DFT results

(11-21)[1-100] symmetric tilt boundary in hexagonal close-packed Ru, uniaxial strain normal to the GB at 0 K (transverse lattice clamped), 40-site supercell, 4.7 Å minimum lateral extent, 13 Å between boundaries, 450 eV cutoff, strain measured from the clean bicrystal by DFT-r2SCAN → d(Ru–Ru) of the most-stretched pair at ε = 0% 2.71 angstrom, maximum void radius (center to nearest nucleus) at 0% strain 1.9 angstrom